First-principles data

## molybdenum monoboride (I4<sub>1</sub>/amd)
HSE results
computed band gap: 0.0 eV
observed: band gap 0 eV (α, metallic, no gap)

## MgLa<sub>2</sub>Zn<sub>4</sub>Si<sub>3</sub> (C222), Al<sub>Zn</sub> center (site 1 of 3), 1-in-12 replacement
mTASK results
density of states within about 0.4 eV of the Fermi level: 0.305 states/eV per atom

## SiGe2N4 (P21/m), (010) surface, 6.0 Å film
GGA-PBEsol results
computed smallest direct gap: 1.379 eV

## Ag<sub>2</sub>CdSiSSe<sub>3</sub> (Cm)
r²SCAN+D3(BJ)-ATM results
computed band gap: 0.9 eV

## Ti<sub>4</sub>CoSn (P4/mcc)
GGA-PBEsol results
formation energy: -0.2 eV/atom

## Ti<sub>2</sub>TaSi<sub>6</sub> (C222), (001) face, slab thickness = 6.5 Å
HSE03 results
remark: doubtful: it includes the strain energy of another functional's geometry
surface energy: 2.2 J/m2

## Hf<sub>2</sub>ZrNbN<sub>4</sub> (P4/mmm), V<sub>Nb</sub><sup>0</sup> center, 32-atom cell, chemical potentials of the pure elements
r²SCAN results
remark: doubtful
formation energy: 0.3 eV

## IrAg<sub>2</sub>CuAl<sub>4</sub> (P3m1), Au<sub>Ir</sub> center, 1-in-4 replacement
vdW-DF results
remark: doubtful: it includes the strain energy of another functional's geometry
substitution energy: 1.1 eV